1. tetragonal Ag1 Cu1 Zn2 (I-4m2, tetragonal): r²SCAN+D4 near-Fermi-level density of states (DOS, window half-width ≈ 0.4 eV) 0.203 states/eV per atom
2. stannite Cu2HgSnSe4 (I-42m), Pb substituting for Cu, 1 in 8: HSE06 (remark: doubtful: it includes the strain energy of another functional's geometry) energy of substitution 1.3 eV
3. MnCo4Ge6 (I-42m), (001) surface, 4.3 Å film: HSE06 calculated Eg 0.0 eV
4. triclinic As1 Ga6 P2 Sb3 (P1, triclinic), neutral P-site vacancy (site 2 of 2), 24-atom host supercell, chemical potentials taken from the elemental phases: r²SCAN+SOC (remark: doubtful: it includes the strain energy of another functional's geometry) formation energy 3.0 eV